First-principles data

* O diffusion along the Σ13 (510)[001] symmetric tilt grain boundary in bcc Mo: RPBE (remark: the same calculation in r2SCAN missed its lab check) ΔE for moving the solute from its most stable bulk Mo site to the segregation site (negative = downhill) -2.52 eV